Computed values

With rev-vdW-DF2 on r²SCAN+rVV10 geometries, we obtain for the reaction Si-N + HF → Si-F + H-N of one molecule with one Si-N bond in vitreous Hf2Si2O5N2 (cleavage of one 1.69 Å bond selected for a low-lying TS, attacked Si coordinated to 3 O and 1 N, departing N to 1 Si and 3 Hf at 95°, 97° and 138° relative to the cleaved bond) (remark: the same calculation in r2SCAN+rVV10 missed its lab check on reaction energies; a learned potential made the glass; other bonds change too; the search is unsure in glasses with a metal; the molecule falls apart with no barrier; the attacked bond doesn't fully break) an energy of reaction from the separated gas molecule and glass, negative when energetically favored of -0.93 eV.